Computed values

According to rev-vdW-DF2, Ga3Al3N5P [P3m1] has a density of states within about 0.4 eV of the Fermi level of 0.056 states/eV per atom.